Computed values

Calculations on Ga for Si in plane 3 (site 4, with 4 Si as neighbours) at a contact of amorphous Co0.50Si0.50 on Si, sample 3 with r²SCAN yield a volume added by the dopant of 0.702 Å³, an energy left once the dopant is taken out of -0.020 eV and a volume change left once the dopant is taken out, in size of 0.82 Å³.
Calculations on oxygen on the (0001) face of ruthenium with the mean of r2SCAN and BEEF-vdW yield a O adsorption energy at 1/4 ML of -2.86 eV, a O adsorption energy from 1/4 to 1/2 ML of -2.26 eV, a O adsorption energy from 1/2 to 1 ML of -1.68 eV, a change in work function at 1/4 ML of 0.25 eV, a upright O vibration at 1/4 ML of 481 cm⁻¹ and an energy of swapping the top two layers under oxygen of 0.00 eV/atom.
Calculations on O₂ on Pt(111) at zero precoverage with HSE06 (VASP, layers: 4) yield a O2 dissociation barrier of 0.68 eV, a O2 dissociative adsorption energy of -1.97 eV and a work function before O2 arrives of 5.85 eV.
Calculations on a Σ = 13 (134) boundary in molybdenum with two atoms missing (one from the expanded site, one from the compressed site) with LDA (VASP, on a learned potential's structure, mesh ang: 32) yield a segregation energy per defect of -2.60 eV and a boundary energy of 2.355 J/m².
Calculations on a (10-14) ruthenium grain boundary with oxygen atoms occupying interstices 1 and 3 with r²SCAN yield an excess volume of 0.665 Å and a specific resistance of 0.786 fΩ m².
With r2SCAN (VASP, on a learned potential's structure, cutoff ev: 450, mesh ang: 32, semicore: True), we obtain for Mo Σ3(112) GB + C_i (site 1, 2× cell) a segregation energy per defect of -1.52 eV.
With the mean of r2SCAN and BEEF-vdW, we obtain for oxygen adsorbed on Os(0001) after dosing 3 L O₂ at 350 K an adsorption energy of the last O atoms of -2.06 eV and a mean O adsorption energy of -2.46 eV.
With r2SCAN (VASP, on a learned potential's structure, cutoff ev: 450, mesh ang: 32, semicore: True), we obtain for a (11-21) grain boundary in ruthenium doped interstitially with carbon at position 1 a segregation energy per defect of -0.58 eV and a boundary energy of 0.59 J/m².